Calculations on BaSrSi4 in P2/m with r²SCAN yield a unit-cell edge length a of 5.278 Å, a cell parameter along the b axis of 4.021 Å, a cell length c of 6.949 Å, a calculated density of 3.798 g/cc, a mean nearest-neighbor separation of 2.687 Å and a conventional unit-cell parameter β of 90.29 deg.
With r2SCAN+D3(BJ), we obtain for monoclinic Hf2VSe4Te2 in C2/m, no. 12 (at 3 gigapascals) a V/N of 23.6 Å^3/atom.
With GGA-PBEsol, we obtain for tetragonal LaCoPtSi2 in P4/nmm, no. 129 a formation energy of -0.95 eV atom⁻¹.
Calculations on rhombohedral CuO2 in R-3m, no. 166 with SevenNet-0 (machine-learned potential) (remark: doubtful: it includes the strain energy of another functional's geometry) yield a ΔE relative to Cmcm of -7.83 meV/atom.